compound; system; theory; remark; result
Ta(110) with 0.8 F per nm² on its terrace; etch step *TaF + *F → TaF2(g) (the Ta is an adatom, and takes F from the terrace), 1.23 nm² cell; RPBE//r2SCAN+rVV10; "not checked against measurements; a higher saddle may lie on the way; the open-shell product is less sure"; overall activation barrier including product desorption (maximum energy increase from any state to a subsequent one) 4.14 eV
exposed (100) plane of delta-phase ZnCl2; ligand transfer Cl* + Hacac → acac* + HCl, which hands acac to a top Zn atom (originally bonded to 4 Cl), surface area of 1.82 nm² per cell; r2SCAN+rVV10; "this method missed its lab check on barriers; a lower path may exist; the product has a lower form"; overall activation barrier including product desorption (maximum energy increase from any state to a subsequent one) 1.57 eV
fluorinated w-ZnO(10-10) (11.9 F/nm²); "ligand transfer F* + BCl3 → Cl* + BFCl2, which hands Cl to a top Zn atom (originally bonded to 4 F and 1 O; already with 1 Cl in place of as many F), surface area of 1.34 nm² per cell"; RPBE//r2SCAN+rVV10; "r2SCAN+rVV10 missed its lab check on barriers; a barrierless path may exist; a more strongly bound state lies off this path; the saddle covers only part of the step; the surface is metastable, as it has a lower form"; overall activation barrier including product desorption (maximum energy increase from any state to a subsequent one) 0.96 eV
B migration (outward) at NbSi2(10-12) (Si termination); 1.0 B atoms/nm², from the lowest-energy site at a depth of 2.15–4.3 Å to the lowest-energy site within 2.15 Å below the surface; r2SCAN+rVV10 on rescaled rev-vdW-DF2 geometries; "not checked against measurements; the saddle leads to a state with a displaced host atom"; overall energy barrier without zero-point correction 1.41 eV
O penetration into Ru(0001); most weakly bound O adatom at a coverage of 10.5 atoms/nm² (6 per cell), the rest remaining adsorbed, from its most stable surface site to its most stable subsurface site within 2.15 Å of the surface; RPBE on rescaled rev-vdW-DF2 geometries; not checked against measurements; overall energy barrier without zero-point correction 3.88 eV
diffusion of N toward the bulk at the Al/Ru-terminated RuAl(110) surface; 1.3 N atoms/nm², from the lowest-energy site within 2.15 Å below the surface to the lowest-energy site at a depth of 2.15–4.3 Å; BEEF-vdW on rescaled rev-vdW-DF2 geometries; not checked against measurements; overall energy barrier without zero-point correction 1.33 eV
N diffusion toward the bulk at the Si-terminated IrSi(011) surface; lattice setting b < a < c, most weakly held atom of the N overlayer at 5.1 × 10¹⁴ atoms/cm² (4 per cell), the remaining atoms left on the surface, initial state the most stable site at depth ≤ 2.15 Å, final state the most stable site at depth 2.15–4.3 Å; BEEF-vdW on rescaled rev-vdW-DF2 geometries; "not checked against measurements; the layer reconstructs the surface, and other reconstructions may be lower; a whole plane shifted sideways, so it may depend on the slab's size; metastable, as a structure with another adatom moved lies lower"; overall energy barrier without zero-point correction 1.66 eV
Si(100)-(2×1), with one OH and one H on each dimer, and every OH on the same side of the row; reaction O-H* + Zr(NMe2)4 → O-Zr(NMe2)3* + HNMe2 (first ligand exchange), 1.18 nm² cell; r2SCAN+rVV10; "this method missed its lab check on barriers; no saddle was found; other bonds change too; the barrier from the intact adsorbed state is unknown"; overall E_a (max. rise from any state to a later state, incl. desorption) 1.27 eV
a-InGaZnO4 surface, no adsorbates; "etch step *In + *OH + HBr(g) → *In-Br + H2O(g) (HBr turning OH into H2O, with its Br going to In; once the site has reacted with 1 HBr), surface area of 1.16 nm² per cell"; rev-vdW-DF2//r2SCAN+rVV10; "not checked against measurements; a higher saddle may lie on the way; one patch of a glass that a learned potential made; other bonds change too; the path doesn't form the gaseous product; the reference surface relaxed to a lower form"; overall activation barrier including product desorption (maximum energy increase from any state to a subsequent one) 1.18 eV
surface-fluorinated bixbyite Y2O3(111) (F coverage: 3.1 atoms/nm²); ligand transfer F* + Al(CH3)3 → CH3* + AlF(CH3)2, which hands CH3 to a top Y atom (originally bonded to 3 O and 3 F), surface area of 1.94 nm² per cell; HSE06-D3(BJ)//r2SCAN+rVV10; "r2SCAN+rVV10 missed its lab check on barriers; a higher saddle may lie on the way; a lower path may exist; the barrier may be largely the molecule's release from another site; the reagent may bind far more strongly at the surface's O; the saddle may be that of another motion"; overall activation barrier including product desorption (maximum energy increase from any state to a subsequent one) 2.97 eV
Pd(111) at a terrace loading of 1.0 Br/nm²; etch step *Pd + *Br → PdBr(g) (the Pd is an adatom, and takes Br from the terrace), surface area of 1.05 nm² per cell; RPBE//r2SCAN+rVV10; "not checked against measurements; a higher saddle may lie on the way; its electronic state is in doubt; the open-shell product is less sure"; overall activation barrier including product desorption (maximum energy increase from any state to a subsequent one) 2.07 eV
out-diffusion of N at the tetragonal WSi2(112) surface with Si termination; subsurface (up to 2.15 Å deep) → surface, most stable site of each, for the weakest-bound N at 4.8 atoms/nm² (4/cell), others still adsorbed; BEEF-vdW on rescaled rev-vdW-DF2 geometries; "not checked against measurements; the saddle leads to a state with a displaced host atom"; overall energy barrier without zero-point correction 0.15 eV